Simulation summary

| compound | case | theory | remark | ¹⁷O QCC (C_Q) [MHz] |
|---|---|---|---|---|
| a-InGaZnO4 cooled at a rate of 3 × 10¹² K/s | O atom (bonded to 1 In, 1 Ga and 1 Zn; to 1 In, 1 Ga and 2 Zn without the defect; 3.39 Å from the defect) at an O vacancy (charge 0; the missing O was bonded to 1 In, 1 Ga and 2 Zn; nearest metals Zn at 1.7 Å, Ga at 1.8 Å, Zn at 2.3 Å, In at 2.4 Å and Zn at 2.9 Å) | LAK on r²SCAN geometries | such values missed their lab check; a learned potential made the glass | 4.24 |